DFT results

rev-vdW-DF2 run on CH2(a) → CH(a) + H(a) on the (110) face of CsCl-prototype RuSi terminated by both Ru and Si finished: dTS(C-H), breaking bond = 1.60 Å, transition-state imaginary-mode wavenumber with immobile slab atoms, sign dropped = 761 cm⁻¹, net Bader charge of the adsorbate at the transition state = -1.02 e, E_ZPE(TS) − E_ZPE(IS) = -0.08 eV
rev-vdW-DF2 run on elementary step cyclo[CCHCHCHCH]* → cyclo[CCCHCHCH]* + H* on the Ni/Si-terminated NiSi(111) surface finished: dTS(C-H), breaking bond = 1.49 Å, transition-state imaginary-mode wavenumber with immobile slab atoms, sign dropped = 749 cm⁻¹, net Bader charge of the adsorbate at the transition state = -1.70 e, E_ZPE(TS) − E_ZPE(IS) = -0.19 eV
rev-vdW-DF2 run on H-transfer step from adsorbed CCHCH2CHCCH2CH2CHO to the Ir(111) surface, CCHCH2CHCCH2CH2CHO* → CCHCH2CHCCH2CH2CO* + H* finished: dTS(C-H), breaking bond = 1.45 Å, transition-state imaginary-mode wavenumber with immobile slab atoms, sign dropped = 582 cm⁻¹, net Bader charge of the adsorbate at the transition state = -0.87 e, E_ZPE(TS) − E_ZPE(IS) = -0.13 eV
rev-vdW-DF2 run on reaction Ru(PhEt)(chd)* → Ru(cyclo[C(CH2CH2)CHCHCHCHCH])(chd)* + H* on Ru(10-15), PhEt: ethylbenzene, chd: 1,3-cyclohexadiene finished: dTS(C-H), breaking bond = 1.49 Å, transition-state imaginary-mode wavenumber with immobile slab atoms, sign dropped = 872 cm⁻¹, net Bader charge of the adsorbate at the transition state = -0.83 e, E_ZPE(TS) − E_ZPE(IS) = -0.13 eV
rev-vdW-DF2 run on reaction (EtCp)* → cyclo[C(CHCH3)CHCHCHCH]* + H* on Al/Ni-terminated NiAl(110) finished: dTS(C-H), breaking bond = 1.78 Å, transition-state imaginary-mode wavenumber with immobile slab atoms, sign dropped = 228 cm⁻¹, net Bader charge of the adsorbate at the transition state = -0.93 e, E_ZPE(TS) − E_ZPE(IS) = -0.19 eV
rev-vdW-DF2 run on H loss from cyclic CCCHCHCH* to cyclic CCCCHCH* and adsorbed H on Al-terminated RuAl(100) finished: dTS(C-H), breaking bond = 1.59 Å, transition-state imaginary-mode wavenumber with immobile slab atoms, sign dropped = 1322 cm⁻¹, net Bader charge of the adsorbate at the transition state = -2.76 e, E_ZPE(TS) − E_ZPE(IS) = -0.19 eV
rev-vdW-DF2 run on H-transfer step from adsorbed CH3C(CH2)CH3 to the Cu(111) surface, CH3C(CH2)CH3* → CH3C(CH2)CH2* + H* finished: dTS(C-H), breaking bond = 1.78 Å, transition-state imaginary-mode wavenumber with immobile slab atoms, sign dropped = 764 cm⁻¹, net Bader charge of the adsorbate at the transition state = -0.25 e, E_ZPE(TS) − E_ZPE(IS) = -0.21 eV
rev-vdW-DF2 run on surface reaction HCHO* → HCO* + H* on the Si-terminated IrSi(011) surface (axes b < a < c) finished: dTS(C-H), breaking bond = 1.72 Å, transition-state imaginary-mode wavenumber with immobile slab atoms, sign dropped = 490 cm⁻¹, net Bader charge of the adsorbate at the transition state = -0.77 e, E_ZPE(TS) − E_ZPE(IS) = -0.14 eV
rev-vdW-DF2 run on H-transfer step from adsorbed C2H4 to the W(110) surface, C2H4* → CH2CH* + H* finished: dTS(C-H), breaking bond = 1.65 Å, transition-state imaginary-mode wavenumber with immobile slab atoms, sign dropped = 817 cm⁻¹, net Bader charge of the adsorbate at the transition state = -1.07 e, E_ZPE(TS) − E_ZPE(IS) = -0.13 eV
rev-vdW-DF2 run on elementary step cyclo[CCH(O)CHCHCHCH2]* + O* -> cyclo[CCH(O)CHCHCHCH]* + OH* on the Rh(211) surface finished: dTS(C-H), breaking bond = 1.30 Å, r(H···O) of the newly forming bond in the transition structure = 1.41 Å, transition-state imaginary-mode wavenumber with immobile slab atoms, sign dropped = 1448 cm⁻¹, net Bader charge of the adsorbate at the transition state = -1.26 e, E_ZPE(TS) − E_ZPE(IS) = -0.15 eV
rev-vdW-DF2 run on H atom transfer from adsorbed CH2CHCCH to the Al-terminated Al3Ta(110) surface, leaving CH2CHCC* finished: dTS(C-H), breaking bond = 1.80 Å, transition-state imaginary-mode wavenumber with immobile slab atoms, sign dropped = 873 cm⁻¹, net Bader charge of the adsorbate at the transition state = -3.29 e, E_ZPE(TS) − E_ZPE(IS) = -0.16 eV
rev-vdW-DF2 run on reaction Co(Me-amd)* → Co(CH3NC(CH3)NCH2)* + H* on Co/Si-terminated CoSi2(110), Me-amd: N,N'-dimethylacetamidinate finished: dTS(C-H), breaking bond = 1.61 Å, transition-state imaginary-mode wavenumber with immobile slab atoms, sign dropped = 918 cm⁻¹, net Bader charge of the adsorbate at the transition state = -0.83 e, E_ZPE(TS) − E_ZPE(IS) = -0.16 eV
rev-vdW-DF2 run on H atom transfer from adsorbed CH3C(CH)CH3 to the Si-terminated TaSi2(10-12) surface, leaving CH3C(C)CH3* finished: dTS(C-H), breaking bond = 1.62 Å, transition-state imaginary-mode wavenumber with immobile slab atoms, sign dropped = 1062 cm⁻¹, net Bader charge of the adsorbate at the transition state = -1.33 e, E_ZPE(TS) − E_ZPE(IS) = -0.17 eV
rev-vdW-DF2 run on elementary step cyclo[CH(CH2CH3)CH2CH2CH2CH2]* → cyclo[C(CH2CH3)CH2CH2CH2CH2]* + H* on the Al/Co-terminated CoAl(110) surface finished: dTS(C-H), breaking bond = 1.67 Å, transition-state imaginary-mode wavenumber with immobile slab atoms, sign dropped = 921 cm⁻¹, net Bader charge of the adsorbate at the transition state = -0.31 e, E_ZPE(TS) − E_ZPE(IS) = -0.17 eV
rev-vdW-DF2 run on decomposition of adsorbed CH3NCH2 to adsorbed CH3NCH and adsorbed H on the silicon-terminated (10-11) face of hexagonal MoSi2 finished: dTS(C-H), breaking bond = 1.43 Å, transition-state imaginary-mode wavenumber with immobile slab atoms, sign dropped = 594 cm⁻¹, net Bader charge of the adsorbate at the transition state = -1.36 e, E_ZPE(TS) − E_ZPE(IS) = -0.14 eV
rev-vdW-DF2 run on H-transfer step from adsorbed CH3CHCH to the Co(0001) surface, CH3CHCH* → CH3CHC* + H* finished: dTS(C-H), breaking bond = 1.60 Å, transition-state imaginary-mode wavenumber with immobile slab atoms, sign dropped = 722 cm⁻¹, net Bader charge of the adsorbate at the transition state = -0.50 e, E_ZPE(TS) − E_ZPE(IS) = -0.10 eV